Simulation summary

With HSE, we obtain for an As dangling bond (backed by one As, one Ga and one In) with added H near the interface of Al2O3 on As-terminated In0.5Ga0.5As(001) (d = 0.9 Å into In0.5Ga0.5As, interface 1: upper As-term. In0.5Ga0.5As(001)/Al2O3) (remark: one site in one model; a lower structure may be missing; not checked against measurements) a binding energy (positive if bound) relative to interstitial H 9.1 Å into the In0.5Ga0.5As (Fermi level at mid-gap of In0.5Ga0.5As) of 1.34 eV and a binding energy (positive if bound) relative to interstitial H 9.1 Å into the In0.5Ga0.5As (Fermi level at the CBM of In0.5Ga0.5As) of 1.34 eV.